First-principles data

Compound & Symmetry & System & Method & Remark & Result \\
\hline
ABC-type thermal ALD of Mo on Mo(110) (A = Mo(PF3)6, B = CH3CH2I, C = H2) & - & doses: 10 Pa for 2 s then 100 Pa for 10 s then 100 Pa for 10 s, with 5 s purges & a mean-field microkinetic model on RPBE//rev-vdW-DF2 (worse than guessing on published processes) & this model missed its lab check; no growth of Mo, with solid Mo2C favoured; that may be false, as this functional puts deposition too far uphill & net GPC (Mo, 100 °C) 0.00 atoms/nm²; net GPC (Mo, 200 °C) 0.00 atoms/nm²; net GPC (Mo, 300 °C) 0.00 atoms/nm²; net GPC (Mo, 400 °C) 0.00 atoms/nm² \\
amorphous InGaZnO4 & - & O atom (bonded to 2 In, 1 Ga and 1 Zn; 2.93 Å from the defect) at an O vacancy holding one H (charge -1; as H on metal; the missing O was bonded to 1 In, 1 Ga and 1 Zn; nearest metals Zn at 2.0 Å, In at 2.1 Å, Ga at 2.2 Å, Ga at 2.6 Å and Ga at 2.9 Å) & DFT-r2SCAN & not checked against measurements; a learned potential made the glass; it may ionize in a larger cell; metals trap two of the electrons, and in HSE06 such forms are almost never as stable as charge +1; without the cell's charged background, about 0.2 eV higher per unit of positive charge; with the core hole its sign may differ & O 1s BE shift (initial state only) vs. mean O BE of the defect-free film -0.27 eV; initial-state ΔBE(O 1s) vs. the same atom without the defect 0.04 eV \\
NiAl & Pm-3m, No. 221 & tantalum impurity atoms dissolved, rich limits from the elemental reference phases or the onset of spontaneous vacancy formation, neglecting secondary compound phases & PBEsol on r²SCAN geometries & the same calculation in r2SCAN missed its lab check; this route is in doubt & Ni-rich equilibrium activation enthalpy of diffusion via V_Ni, with its most stable site as the zero of energy 6.61 eV; equilibrium Ea for Al-vacancy-assisted diffusion from the ground-state site, Ni-rich 2.64 eV; equilibrium Ea for Ni-vacancy-assisted diffusion from the ground-state site, Al-rich 3.26 eV; Al-rich equilibrium activation enthalpy of diffusion via V_Al, with its most stable site as the zero of energy 3.76 eV \\
atomic F adsorbed on Al-terminated θ-CuAl2(001) precovered with 10.9 F per nm² & - & 1.46 nm² of surface per periodic cell & rev-vdW-DF2 & the surface itself rearranges; the layer has a lower arrangement that the search missed; the search may have missed a lower arrangement of the layer; may include a further rebuilding of the surface & ΔWF on adsorption -0.61 eV; highest adsorbate normal-mode frequency (harmonic approximation) 430 cm⁻¹ \\